DFT results

DFT-PBEsol run on GaAl₅As₆ in Pmm2, #25, at 0.5 GPa finished: static dielectric constant κ = 12.1
DFT (r2SCAN) run on Sc₄NbGa₃ in I4/mmm, #139 finished: N(E) within ~0.2 eV of E_F = 0.913 states/eV per atom
DFT-PBEsol run on LaCoSbS in R3̄m, #166 finished: E_f = -0.90 eV per atom
SevenNet-0 (machine-learned potential) run on ordered Hf₁.₅Ti₀.₅O in C2/m, #12 finished: cell volume per atom = 14.9 Å³ per atom
TASK run on ordered MgS₀.₂Se₀.₈ in Immm, #71 finished: calculated bandgap energy = 3.99 eV
DFT (r2SCAN) run on Rb₂Se₅ in C2/m, #12 finished: directionally averaged hole effective mass (harmonic mean) = 0.538 m₀
DFT-PBEsol run on ordered Sr₀.₅Ca₀.₅MgZnGe₂ in C222, #21, +2% [001] uniaxial strain finished: cell volume per atom = 20.9 Å³ per atom
PET-OMAD-S (machine-learned potential) run on K₃Mg₂F₇ in I4/mmm, #139 finished: cell volume per atom = 13.9 Å³ per atom
MACE-MPA-0 (machine-learned potential) run on Sn₅Ge₁₀Pb in P3m1, #156 finished: lowest optical phonon frequency at Γ (imaginary shown as negative) = 19.95 cm^-1
DFT (LDA) run on Au₂CuSb in P4/mmm, #123 finished: cell volume per atom = 17.5 Å³ per atom
MACE-MPA-0 (machine-learned potential) run on Fe₅Pt₂PdNi₂ in P4/mmm, #123, biaxial ε_∥ = -2.4%, (100) plane finished: energy relative to the unstrained structure = 17.68 meV per atom, average of the two in-plane principal stresses (tension taken as positive) = -8.935 GPa
DSH run on K₆H₄ClF in C2/m, #12 finished: calculated bandgap energy = 6.72 eV